DFT results

Calculations on monoclinic Ca$_{4}$IrCu(001) (space group C2/c) (film 5.3 angstroms in thickness) with vdW-DF3-opt1 (remark: doubtful: it includes the strain energy of another functional's geometry) yield a surface energy of 0.57 J/m².

Calculations on cubic Rb$_{2}$ReBr$_{6}$(110) (space group Fm$\bar{3}$m) (film 11.1 angstroms in thickness) with GGA-PBEsol (remark: not the ground state) yield a surface energy of 0.09 J/m².

Calculations on cubic NaBa$_{2}$RuO$_{6}$(110) (space group Fm$\bar{3}$m) (film 5.8 angstroms in thickness) with r²SCAN+rVV10 (remark: doubtful: it includes the strain energy of another functional's geometry) yield a surface energy of 0.82 J/m².

Calculations on the (110) surface of Ni3Cu (space group P4/mmm) (3.5 Å film) with r²SCAN+SOC yield a surface energy of 2.31 J/m².

Calculations on tetragonal Ti$_{2}$As(001) (space group I4/mmm) (film 21.1 angstroms in thickness) with optB88-vdW (remark: doubtful: it includes the strain energy of another functional's geometry) yield a surface energy of 1.74 J/m².

Calculations on the (111) surface of Y6Al2N (space group Fm-3m) (21.9 Å film) with HSE (remark: doubtful: it includes the strain energy of another functional's geometry) yield a surface energy of 1.06 J/m².

With DFT-LDA, we obtain for the (001) surface of orthorhombic CsMnO4 (space group Pnma) (7.9 Å film) (remark: doubtful: it includes the strain energy of another functional's geometry) a surface energy of 0.16 J/m².

With rMS-RPBEl, we obtain for orthorhombic NbW(010) (space group Cmmm) (film 9.1 angstroms in thickness) a surface energy of 2.76 J/m².

Calculations on hexagonal Ti$_{2}$PdN(11$\bar{2}$0) (space group P6$_{3}$/mmc) (film 7.4 angstroms in thickness) with PET-MAD-S 1.6 (machine-learned potential) yield a surface energy of 2.38 J/m².

With r²SCAN, we obtain for orthorhombic Cs$_{2}$PdSb$_{2}$(010) (space group Cmcm) (film 7.5 angstroms in thickness) a surface energy of 0.17 J/m².

Calculations on fluorite-type platinum dialuminide(311) (film 3.6 angstroms in thickness) with BEEF-vdW (remark: doubtful: it includes the strain energy of another functional's geometry) yield a surface energy of 1.63 J/m².

With mBEEF, we obtain for tetragonal HfNb$_{2}$N(100) (space group P4/nmm) (film 4.9 angstroms in thickness) (remark: doubtful: it includes the strain energy of another functional's geometry) a surface energy of 2.25 J/m².

With MACE-MPA-0 (machine-learned potential), we obtain for cubic ScZrRuFe(110) (space group F$\bar{4}$3m) (film 4.5 angstroms in thickness) a surface energy of 1.62 J/m².

With DFT-LDA, we obtain for cubic CaAuBi(110) (film 14.5 angstroms in thickness) (remark: doubtful: it includes the strain energy of another functional's geometry) a surface energy of 0.95 J/m².

With HISS, we obtain for monoclinic Sr$_{2}$Zr$_{3}$O$_{8}$(110) (space group C2/m) (film 16.9 angstroms in thickness) (remark: doubtful: it includes the strain energy of another functional's geometry) a surface energy of 1.09 J/m².

With r²SCAN, we obtain for the (101) surface of Hf5MoRu4 (space group P4/mmm) (9.5 Å film) a surface energy of 2.90 J/m².